Calculated properties

## glassy GeSe2, reaction Ge-Se + H2 → Ge-H + H-Se of one molecule with one Ge-Se bond, at one 2.38 Å bond picked as typical, with the attacked Ge bonded to 4 Se, and the leaving Se to 2 Ge at an angle of 80° to the bond, in the product
r2SCAN+rVV10 results
remark: a learned potential made the glass
net Bader charge of the germanium atom under attack: 1.10 e
QTAIM charge of the leaving Se atom: -0.19 e
Bader effective charge of the attacking H atom from the molecule: -0.27 e
Bader effective charge of the H atom that undergoes transfer: -0.02 e

## amorphous GeSe, reaction Ge-Se + HCl → Ge-Cl + H-Se of one molecule with one Ge-Se bond, at one 2.4 Å bond picked as typical, with the attacked Ge bonded to 4 Se, and the leaving Se to 2 Ge at an angle of 98° to the bond, at the transition state
r2SCAN+rVV10 results
remark: a learned potential made the glass; the highest of 2 saddles; a higher saddle may lie on the way
net Bader charge of the germanium atom under attack: 0.99 e
QTAIM charge of the leaving Se atom: -0.13 e
QTAIM charge of the molecule's Cl atom: -0.65 e
Bader effective charge of the H atom that undergoes transfer: 0.01 e